Calculations on a complex of Y incorporated on the Zr sublattice and Y incorporated on the Zr sublattice in zirconium(IV) silicate [I4<sub>1</sub>/amd] (lowest formation energy configuration for each q) with DD-r²SCAN (remark: the spin is unsure; the supercell may bias an open shell's anisotropy; not checked against measurements) yield a lowest principal value of the elastic dipole (positive if it expands the crystal) (charge 0) of 21.0 eV, a middle principal value of the elastic dipole (positive if it expands the crystal) (charge 0) of 26.2 eV and a highest principal value of the elastic dipole (positive if it expands the crystal) (charge 0) of 32.5 eV.
Calculations on O on N's site next to S on N's site in BN [F-43m] (in its lowest form at each charge) with DD-r²SCAN (remark: not checked against measurements) yield a lowest principal value of the elastic dipole (positive if it expands the crystal) (charge 0) of 11.9 eV, a middle principal value of the elastic dipole (positive if it expands the crystal) (charge 0) of 27.5 eV and a highest principal value of the elastic dipole (positive if it expands the crystal) (charge 0) of 60.7 eV.
Calculations on a complex of a Li interstitial defect and Ba incorporated on the Hf sublattice in monoclinic hafnium dioxide (lowest formation energy configuration for each q) with DFT-HSE06 (remark: not checked against measurements) yield a lowest principal value of the elastic dipole (positive if it expands the crystal) (charge -1, Fermi level at the valence band top) of 26.5 eV, a middle principal value of the elastic dipole (positive if it expands the crystal) (charge -1, Fermi level at the valence band top) of 32.2 eV and a highest principal value of the elastic dipole (positive if it expands the crystal) (charge -1, Fermi level at the valence band top) of 41.2 eV.
With DD-r²SCAN, we obtain for a complex of Mg incorporated on the Si sublattice and As incorporated on the Si sublattice in α-quartz silicon(IV) oxide (lowest formation energy configuration for each q) (remark: not checked against measurements) a lowest principal value of the elastic dipole (positive if it expands the crystal) (charge -1, Fermi level at the valence band top) of -0.8 eV, a middle principal value of the elastic dipole (positive if it expands the crystal) (charge -1, Fermi level at the valence band top) of 1.7 eV and a highest principal value of the elastic dipole (positive if it expands the crystal) (charge -1, Fermi level at the valence band top) of 7.4 eV.
Calculations on a complex of Sc incorporated on the Zr sublattice and Mg incorporated on the Zr sublattice in m-zirconium oxide (lowest formation energy configuration for each q) with DFT-r2SCAN (remark: not checked against measurements) yield a lowest principal value of the elastic dipole (positive if it expands the crystal) (charge -1, Fermi level at the valence band top) of -7.8 eV, a middle principal value of the elastic dipole (positive if it expands the crystal) (charge -1, Fermi level at the valence band top) of -2.3 eV and a highest principal value of the elastic dipole (positive if it expands the crystal) (charge -1, Fermi level at the valence band top) of 5.5 eV.
With DD-r²SCAN, we obtain for a complex of antisite N on the O sublattice and C incorporated on the N sublattice in sinoite (disilicon dinitride oxide) (lowest formation energy configuration for each q) (remark: not checked against measurements) a lowest principal value of the elastic dipole (positive if it expands the crystal) (charge 0) of -16.7 eV, a middle principal value of the elastic dipole (positive if it expands the crystal) (charge 0) of 2.1 eV and a highest principal value of the elastic dipole (positive if it expands the crystal) (charge 0) of 11.4 eV.
With DD-r²SCAN, we obtain for a complex of a vacancy on the Si sublattice and P incorporated on the Si sublattice in 4H-carborundum [P6<sub>3</sub>mc] (lowest formation energy configuration for each q) (remark: not checked against measurements) a lowest principal value of the elastic dipole (positive if it expands the crystal) (charge -1, Fermi level at the valence band top) of -1.6 eV, a middle principal value of the elastic dipole (positive if it expands the crystal) (charge -1, Fermi level at the valence band top) of -0.7 eV and a highest principal value of the elastic dipole (positive if it expands the crystal) (charge -1, Fermi level at the valence band top) of 4.9 eV.
With DFT-PBEsol, we obtain for a complex of a vacancy on the Ca sublattice and Li incorporated on the Ca sublattice in α-calcium difluoride (in the most stable geometry along its diffusion pathway) (remark: the pair may not be bound; not checked against measurements) a lowest principal value of the elastic dipole (positive if it expands the crystal) (charge -3, Fermi level at the valence band top) of 12.3 eV, a middle principal value of the elastic dipole (positive if it expands the crystal) (charge -3, Fermi level at the valence band top) of 12.3 eV and a highest principal value of the elastic dipole (positive if it expands the crystal) (charge -3, Fermi level at the valence band top) of 12.7 eV.
With DFT-HSE06, we obtain for a complex of a H interstitial defect and Zn incorporated on the In sublattice in bixbyite indium sesquioxide (lowest formation energy configuration for each q) (remark: not checked against measurements) a lowest principal value of the elastic dipole (positive if it expands the crystal) (charge 0) of -3.9 eV, a middle principal value of the elastic dipole (positive if it expands the crystal) (charge 0) of -1.9 eV and a highest principal value of the elastic dipole (positive if it expands the crystal) (charge 0) of 1.6 eV.
Calculations on Zn on Si's site next to interstitial F in diamond cubic Si [Fd-3m] (in its lowest form at each charge) with DD-r²SCAN yield a lowest principal value of the elastic dipole (positive if it expands the crystal) (charge -1, Fermi level at the valence band top) of 5.8 eV, a middle principal value of the elastic dipole (positive if it expands the crystal) (charge -1, Fermi level at the valence band top) of 6.3 eV and a highest principal value of the elastic dipole (positive if it expands the crystal) (charge -1, Fermi level at the valence band top) of 15.4 eV.
With DFT-HSE06, we obtain for a complex of a Li interstitial defect and Ag incorporated on the Zn sublattice in zinc monoxide (lowest formation energy configuration for each q) (remark: not checked against measurements) a lowest principal value of the elastic dipole (positive if it expands the crystal) (charge +1, Fermi level at the valence band top) of 7.9 eV, a middle principal value of the elastic dipole (positive if it expands the crystal) (charge +1, Fermi level at the valence band top) of 11.5 eV and a highest principal value of the elastic dipole (positive if it expands the crystal) (charge +1, Fermi level at the valence band top) of 13.4 eV.
With DFT-HSE06, we obtain for a complex of a vacancy on the O sublattice and Hf incorporated on the Al sublattice in rhombohedral lanthanum aluminum oxide [R-3c] (lowest formation energy configuration for each q) (remark: rough, as the host's stress is far from linear; the supercell may bias an open shell's anisotropy; not checked against measurements) a lowest principal value of the elastic dipole (positive if it expands the crystal) (charge 0) of 12.9 eV, a middle principal value of the elastic dipole (positive if it expands the crystal) (charge 0) of 14.2 eV and a highest principal value of the elastic dipole (positive if it expands the crystal) (charge 0) of 20.3 eV.
With DD-r²SCAN, we obtain for a complex of Zr incorporated on the Al sublattice and Mg incorporated on the Al sublattice in alpha-aluminium oxide [R-3c] (lowest formation energy configuration for each q) (remark: the supercell may bias an open shell's anisotropy; not checked against measurements) a lowest principal value of the elastic dipole (positive if it expands the crystal) (charge +1, Fermi level at the valence band top) of 24.8 eV, a middle principal value of the elastic dipole (positive if it expands the crystal) (charge +1, Fermi level at the valence band top) of 26.3 eV and a highest principal value of the elastic dipole (positive if it expands the crystal) (charge +1, Fermi level at the valence band top) of 29.5 eV.
Calculations on C on N's site next to Sc on Al's site in wurtzite AlN [P63mc] (in its lowest form at each charge) with DFT-HSE06 (remark: not checked against measurements) yield a lowest principal value of the elastic dipole (positive if it expands the crystal) (charge 0) of 7.0 eV, a middle principal value of the elastic dipole (positive if it expands the crystal) (charge 0) of 17.3 eV and a highest principal value of the elastic dipole (positive if it expands the crystal) (charge 0) of 17.3 eV.
Calculations on a complex of N incorporated on the As sublattice and Cu incorporated on the Ga sublattice in gallium monoarsenide (lowest formation energy configuration for each q) with DFT-HSE06 (remark: the spin is unsure) yield a lowest principal value of the elastic dipole (positive if it expands the crystal) (charge 0) of -18.3 eV, a middle principal value of the elastic dipole (positive if it expands the crystal) (charge 0) of -18.3 eV and a highest principal value of the elastic dipole (positive if it expands the crystal) (charge 0) of -9.0 eV.
With DFT-r2SCAN, we obtain for Zr on Sn's site next to a vacancy of Sn in rutile SnO2 [P42/mnm] (in the lowest form on its migration path) (remark: not checked against measurements) a lowest principal value of the elastic dipole (positive if it expands the crystal) (charge -4, Fermi level at the valence band top) of 14.4 eV, a middle principal value of the elastic dipole (positive if it expands the crystal) (charge -4, Fermi level at the valence band top) of 19.5 eV and a highest principal value of the elastic dipole (positive if it expands the crystal) (charge -4, Fermi level at the valence band top) of 20.3 eV.
With DFT-HSE06, we obtain for a complex of N incorporated on the O sublattice and La incorporated on the Hf sublattice in hafnium zirconate [Pc] (ordered alloy, lowest-energy configuration for each charge state) (remark: not checked against measurements) a lowest principal value of the elastic dipole (positive if it expands the crystal) (charge +2, Fermi level at the valence band top) of 16.6 eV, a middle principal value of the elastic dipole (positive if it expands the crystal) (charge +2, Fermi level at the valence band top) of 22.9 eV and a highest principal value of the elastic dipole (positive if it expands the crystal) (charge +2, Fermi level at the valence band top) of 31.0 eV.
With DD-r²SCAN, we obtain for a complex of Hf incorporated on the Ga sublattice and C incorporated on the O sublattice in monoclinic gallia (lowest formation energy configuration for each q) (remark: not checked against measurements) a lowest principal value of the elastic dipole (positive if it expands the crystal) (charge -1, Fermi level at the valence band top) of 18.7 eV, a middle principal value of the elastic dipole (positive if it expands the crystal) (charge -1, Fermi level at the valence band top) of 21.1 eV and a highest principal value of the elastic dipole (positive if it expands the crystal) (charge -1, Fermi level at the valence band top) of 24.4 eV.
Calculations on Sb incorporated on the Ge sublattice in rutile germanium oxide (lowest formation energy configuration for each q) with DFT-r2SCAN (remark: not checked against measurements) yield a lowest principal value of the elastic dipole (positive if it expands the crystal) (charge +1, Fermi level at the valence band top) of 8.5 eV, a middle principal value of the elastic dipole (positive if it expands the crystal) (charge +1, Fermi level at the valence band top) of 10.1 eV and a highest principal value of the elastic dipole (positive if it expands the crystal) (charge +1, Fermi level at the valence band top) of 14.0 eV.
With DFT-HSE06, we obtain for a complex of N incorporated on the O sublattice and F incorporated on the O sublattice in hafnon (hafnium(IV) silicate) (lowest formation energy configuration for each q) (remark: the supercell may bias an open shell's anisotropy; not checked against measurements) a lowest principal value of the elastic dipole (positive if it expands the crystal) (charge +1, Fermi level at the valence band top) of -0.4 eV, a middle principal value of the elastic dipole (positive if it expands the crystal) (charge +1, Fermi level at the valence band top) of 6.2 eV and a highest principal value of the elastic dipole (positive if it expands the crystal) (charge +1, Fermi level at the valence band top) of 11.2 eV.
With DFT-HSE06, we obtain for Hg incorporated on the Ga sublattice in CuAu-I ordered InGaAs<sub>2</sub> [P-4m2] (ordered alloy, lowest-energy configuration for each charge state) (remark: not checked against measurements) a lowest principal value of the elastic dipole (positive if it expands the crystal) (charge -1, Fermi level at the valence band top) of 3.5 eV, a middle principal value of the elastic dipole (positive if it expands the crystal) (charge -1, Fermi level at the valence band top) of 3.5 eV and a highest principal value of the elastic dipole (positive if it expands the crystal) (charge -1, Fermi level at the valence band top) of 5.3 eV.
Calculations on Al on Si's site next to Al on Si's site in β-Si3N4 [P63/m] (in its lowest form at each charge) with DD-r²SCAN (remark: the supercell may bias an open shell's anisotropy; not checked against measurements) yield a lowest principal value of the elastic dipole (positive if it expands the crystal) (charge -1, Fermi level at the valence band top) of 14.1 eV, a middle principal value of the elastic dipole (positive if it expands the crystal) (charge -1, Fermi level at the valence band top) of 15.5 eV and a highest principal value of the elastic dipole (positive if it expands the crystal) (charge -1, Fermi level at the valence band top) of 17.9 eV.
Calculations on a complex of Hf incorporated on the La sublattice and Ge incorporated on the La sublattice in hexagonal lanthanum(III) oxide [P-3m1] (lowest formation energy configuration for each q) with DD-r²SCAN (remark: not checked against measurements) yield a lowest principal value of the elastic dipole (positive if it expands the crystal) (charge +2, Fermi level at the valence band top) of -21.2 eV, a middle principal value of the elastic dipole (positive if it expands the crystal) (charge +2, Fermi level at the valence band top) of -17.3 eV and a highest principal value of the elastic dipole (positive if it expands the crystal) (charge +2, Fermi level at the valence band top) of 3.5 eV.
With DFT-r2SCAN, we obtain for B on Ga's site next to interstitial Be in wurtzite GaN [P63mc] (in its lowest form at each charge) (remark: not checked against measurements) a lowest principal value of the elastic dipole (positive if it expands the crystal) (charge +2, Fermi level at the valence band top) of -10.7 eV, a middle principal value of the elastic dipole (positive if it expands the crystal) (charge +2, Fermi level at the valence band top) of -2.5 eV and a highest principal value of the elastic dipole (positive if it expands the crystal) (charge +2, Fermi level at the valence band top) of 8.8 eV.
Calculations on Re incorporated on the Ga sublattice in gallium monophosphide (lowest formation energy configuration for each q) with DD-r²SCAN (remark: not checked against measurements) yield a lowest principal value of the elastic dipole (positive if it expands the crystal) (charge -1, Fermi level at the valence band top) of -2.2 eV, a middle principal value of the elastic dipole (positive if it expands the crystal) (charge -1, Fermi level at the valence band top) of -2.2 eV and a highest principal value of the elastic dipole (positive if it expands the crystal) (charge -1, Fermi level at the valence band top) of 1.7 eV.
With DD-r²SCAN, we obtain for a complex of N incorporated on the O sublattice and N incorporated on the O sublattice in bixbyite yttrium(III) oxide (lowest formation energy configuration for each q) (remark: the supercell may bias an open shell's anisotropy; not checked against measurements) a lowest principal value of the elastic dipole (positive if it expands the crystal) (charge +2, Fermi level at the valence band top) of 0.6 eV, a middle principal value of the elastic dipole (positive if it expands the crystal) (charge +2, Fermi level at the valence band top) of 6.8 eV and a highest principal value of the elastic dipole (positive if it expands the crystal) (charge +2, Fermi level at the valence band top) of 11.8 eV.
Calculations on a complex of Sn on a lattice site and Be on a lattice site in carbon [Fd-3m] (lowest formation energy configuration for each q) with DFT-HSE06 yield a lowest principal value of the elastic dipole (positive if it expands the crystal) (charge +1, Fermi level at the valence band top) of 23.5 eV, a middle principal value of the elastic dipole (positive if it expands the crystal) (charge +1, Fermi level at the valence band top) of 51.4 eV and a highest principal value of the elastic dipole (positive if it expands the crystal) (charge +1, Fermi level at the valence band top) of 59.6 eV.